Calculated properties

MnSn4Te5 [I4], (110) surface, 20.7 Å film
functional: HSE06
remark: not the ground state
maximum spin magnetic moment on a single atom: 4.512 μB

Ba6Ni2S3O5 [C2]
functional: r²SCAN
maximum spin magnetic moment on a single atom: 1.306 μB

CsRb2CrF6 [Fm-3m, #225]
functional: PBEsol+SOC
maximum spin magnetic moment on a single atom: 2.794 μB
maximum on-site orbital magnetic moment (absolute value): 0.037 μB

MnCr2Se4 [Fd-3m, #227]
functional: r²SCAN+SOC
maximum spin magnetic moment on a single atom: 4.329 μB
maximum on-site orbital magnetic moment (absolute value): 0.008 μB

Mn2GeO4 (manganese orthogermanate), slab model of the (010) surface, about 14 Å thick, with Zn for the outermost Mn
functional: r²SCAN
maximum spin magnetic moment on a single atom: 4.305 μB

MgInVCl6(11-20) surface [P312, #149], 9.5 Å film
functional: r²SCAN+rVV10
remark: doubtful: the result may have an error that comes from the set-up or the analysis
maximum spin magnetic moment on a single atom: 1.836 μB

Ca2MnO4 (dicalcium manganate), slab model of the (010) surface, about 14 Å thick (on the ordered crystal's own axes), with Pb for the outermost Ca
functional: r²SCAN
maximum spin magnetic moment on a single atom: 2.705 μB

LiCrSe2(11-20) surface [P-3m1, #164], 10.9 Å film
functional: r²SCAN+rVV10
maximum spin magnetic moment on a single atom: 3.078 μB